DFT results

r²SCAN gives the Be2 P2 Sr1(105) surface (space group I4/mmm, tetragonal) a surface energy of 0.69 J/m².

r²SCAN predicts that the Fe1 Ir3(110) surface (space group I4/mmm, tetragonal) has a work function of 4.69 eV.